zinc-blende GaAs in F-43m, arsenic–gallium divacancy (V_As–V_Ga), charge -1, spin 1/2, about Cs symmetry, nucleus: As with 4 Ga at 2.45 to 2.47 Å, 2.47 Å from the atom with the most spin
functional: r2SCAN on HSE06 geometries
remark: this charge is never the stable one; the isotropic part lacks core polarization; in a test radical the isotropic part was over 25% off the all-electron value
isotropic ⁷⁵As hyperfine coupling a: 72.8 MHz
axial ⁷⁵As hyperfine coupling b (A∥ = a + 2b): 17.7 MHz